With r²SCAN, we obtain for Pt₂MgTe₂ (R3̄m, rhombohedral) a volumetric mass density of 10.26 g cm⁻³, a formation energy with respect to competing phases of 192 meV atom⁻¹, an atomization energy per atom of 3.97 eV/atom and a density of states at the Fermi energy of 0.33 per eV per atom.

With learned potential, on a structure that it relaxed and DFT didn't, we obtain for the (010) surface of ZrGaGe2 (Cmcm) (slab: large) a hydrogen adsorption energy predicted by a machine-learning interatomic potential on a structure optimised by the potential rather than by DFT of -0.28 eV, a MLIP adsorption energy of OH at the MLIP-relaxed geometry, without DFT relaxation of -0.29 eV and a H adsorption energy minus OH adsorption energy from a machine-learned potential (geometry optimised with that potential, not DFT) of 0.01 eV.

Calculations on V₅SrAs₄O₁₇ (P4, tetragonal) with r2SCAN+U yield an atomic volume of 14.1 Å^3/atom.

With r²SCAN, we obtain for a (001)-oriented Pd₃Ni₁₈Ta₇ surface (P2₁/m, monoclinic) (non-spin-polarized) a workfunction of 5.00 eV.

With r²SCAN, we obtain for Ba₈Sr₇PdO₃₂ (P1, triclinic) a net magnetic moment μ of 0.00 μB/atom.

Calculations on AlFeMn₂ (Imm2, orthorhombic) with r²SCAN yield a B0 of 105 GPa.

Calculations on a (011̄1)-oriented Ta₃ScN₄ surface (P3̄m1, trigonal) with r²SCAN yield a workfunction of 3.53 eV.

Calculations on BaPd7 (P63/mmc) with a learned potential, on a structure that the potential relaxed and DFT didn't yield a volume of the MLFF-optimized structure without DFT optimization of 16.61 Å^3/atom, a ΔEf with both energy and relaxation from an ML potential instead of DFT of -0.083 eV/atom and a ΔE_MLIP vs. competing phases (MLIP-relaxed, not DFT-relaxed) of 183 meV atom⁻¹.

Calculations on Al₂Ni₃GeSe₄ (P6₃/mmc, hexagonal) with r2SCAN+rVV10 yield a formation energy from the elements of -0.47 eV/atom.

With the study of doping limits (r2SCAN, against HSE06's band edges), we obtain for GaN (P4₂/mnm, tetragonal) a depth of the n-type pinning level below the bottom of the conduction band of -1.21 eV and a Fermi-level limit for hole doping, measured upward from the top of the valence band of 0.28 eV.

Experiment gives SnO2 (P42/mnm) a cohesive energy of 1381.1 kJ/mol (enthalpy of atomisation at 298.15 K). Experiment gives SnO2 (cassiterite, P42/mnm) a density of 7.02 g/cm³. Calculations on α-PbO2-type SnO₂ with r²SCAN yield a volumetric mass density of 7.03 g cm⁻³, a formation energy with respect to competing phases of 17 meV atom⁻¹ and an atomization energy per atom of 4.83 eV/atom.

With r2SCAN+rVV10, we obtain for a (101̄0)-oriented AuCs₂ surface (P6₃/mmc, hexagonal) a workfunction of 1.77 eV.

Calculations on Y₃SiC (Cmcm, orthorhombic) with r²SCAN yield a net magnetic moment μ of 0.25 μB/atom.

With r²SCAN, we obtain for Ta4ReC4 (I4/m) an atomic volume of 11.8 Å^3/atom.

With r²SCAN, we obtain for GaMn₄Se₈ (F4̄3m, cubic) a B0 of 51 GPa.

With r²SCAN, we obtain for ScMn6Sn7 (R3m) a volumetric mass density of 7.13 g cm⁻³, a formation energy with respect to competing phases of 89 meV atom⁻¹, an atomization energy per atom of 3.36 eV/atom and a density of states at the Fermi energy of 0.62 per eV per atom.

In experiments on SiC (hexagonal, P63mc), the mean surface energy is 3 J/m². Calculations on a (011̄5)-oriented SiC surface (R3m, rhombohedral) with r²SCAN (remark: may be polar) yield an E_surf of 3.72 J/m2.

With a fit to the RPA's screening (on r2SCAN's bands), we obtain for Mg₄Se₃S (Pm3̄m, cubic) an inverse screening length of 1.24 Å⁻¹.

Calculations on a (001)-oriented CrTbSi surface (P4/nmm, tetragonal) with r²SCAN yield an E_surf of 0.85 J/m2.

With r²SCAN, we obtain for Pb8Fe2O11 (P4/nnc) a volumetric mass density of 7.66 g cm⁻³, a formation energy with respect to competing phases of 54 meV atom⁻¹ and an atomization energy per atom of 4.30 eV/atom.

Calculations on Ga₃NiYCa (I4̄m2, tetragonal) with PBEsol yield an atomic volume of 19.9 Å^3/atom.

With HSE06, we obtain for AlIn₁₄Sb₃As₁₂ (P1, triclinic) a formation energy from the elements of -0.33 eV/atom.

Calculations on a (110)-oriented Zn₂SiO₄-II surface with r²SCAN yield an E_surf of 1.11 J/m2.

With r²SCAN, we obtain for Pt₃Rh₁₃Ta₄ (P4/mmm, tetragonal) a B0 of 282 GPa.